Task: estimate the G0W0 with spin-orbit coupling result for SiAs2O7 (space group P6_3/m).
Answer: theoretical band-gap energy 6.98 eV

Task: estimate the r2SCAN meta-GGA result for the Hf-Re-Rh compound Hf2ReRh (space group Fm-3m).
Answer: net magnetization 0.00 μB per atom

Q: What does r2SCAN meta-GGA give for Cu4Mo5O17 (copper molybdenum oxide) (space group P-1)?
A: The modulus of rigidity (G) is 33 GPa and the modulus of elasticity in tension is 88 GPa.

Q: What does r2SCAN meta-GGA give for the (071) surface of V2Ir2Ge7Si2 (space group Imm2) (remark: may be polar)?
A: The surface energy γ is 1.48 J/m².

Task: estimate the Ziman's formula (on r2SCAN's electron-phonon coupling, with PBEsol's spin-orbit correction) result for the Mg-Pd-Pt compound Mg4PdPt (space group I422) (spin-orbit: if heavy).
Answer: temperature coefficient of the phonon-limited resistivity at 300 K (r2SCAN, with any spin-orbit correction) 0.368 % per K

Task: estimate the r2SCAN meta-GGA result for LiCo3Ni4Si14 (lithium cobalt nickel silicide) (space group R3).
Answer: mass per unit volume 4.97 g/cc, energy relative to competing phases 34 meV per atom, atomization energy per atom 4.92 eV/atom and DOS(EF) 0.11 per eV per atom

Q: What does r2SCAN+rVV10 give for the (11-23) surface of AgVO3 (silver vanadium oxide) (space group R3c) (remark: may be polar)?
A: The surface energy γ is 0.65 J/m².

Task: estimate the derived from AMSET without the carriers' screening of phonons (r2SCAN's bands fitted to HSE06's, with spin-orbit coupling), and from the phonons' Boltzmann equation (r2SCAN) result for SrLa2C6 (strontium lanthanum carbide) (space group P2_1).
Answer: maximum n-type thermoelectric figure of merit at 900 K (κL scaled from 300 K) 0.55